Simulation summary

When the band of the Hf-C stretch of CH3 bonded to Hf (mixed with the Hf-O stretch of O bonded to C and Hf; one mode per cell) at the reacting site after the step O-H* + Hf(MeCp)2Me(OMe) → O-Hf(MeCp)Me(OMe)* + MeCpH on alpha-cristobalite SiO<sub>2</sub> (101) surface carrying 4.9 × 10¹⁴ single silanols/cm² (1.6 nm² supercell) is calculated with r2SCAN+rVV10 (remark: such values missed their lab check in r2SCAN+rVV10; the product may have lower forms), the harmonic vibrational wavenumber ν̃ is 487 cm-1.